First-principles data

At the r2SCAN meta-GGA level, Ar at the Σ13 (431)[-111] symmetric tilt grain boundary in bcc Mo (one solute atom per 1.01 nm²) (remark: not checked against measurements) shows a surface segregation energy from a substitutional site in bulk Mo, solute at its most stable site on either fracture surface (negative if bound) of -8.58 eV.